First-principles data

According to DFT-r2SCAN, Ca on Al's site in Ti2AlC (P63/mmc) has an atomic magnetic moment of calcium of 0 μ_B, a V_rel of 10.4 Å^3, a d_min(Ca-Ti) of 2.96 Å and a d_min(Ca-Al) of 3.14 Å.